Computed values

GeN4Si2 (space group Pm, #6) | DFT-PBE | unit cell dimension a 7.785 Å | length of lattice vector b 2.985 Å | c-axis lattice parameter 7.815 Å | density ρ 3.891 g cm⁻³ | average nearest-neighbour interatomic distance 1.757 Å | ∠(a, c) of the conventional cell 119.7 degrees
Na2HPO4 (space group P21), Cl substituting for O (site 4 of 4), 1 in 16 | DFT (r2SCAN) | unit cell dimension a 5.900 Å | length of lattice vector b 6.772 Å | c-axis lattice parameter 5.347 Å | volumetric strain based on volume per atom 7.725 %